Calculated properties

| Crystal | Space group | Functional | Crystal density [g/cm3] | Energy relative to the most stable decomposition products [meV/atom] | Electronic density of states at the Fermi level N(E_F) [per eV per atom] |
|---|---|---|---|---|---|
| NdO₄Pd₂ | I4₁/a | r²SCAN | 7.96 | -32 | 0.60 |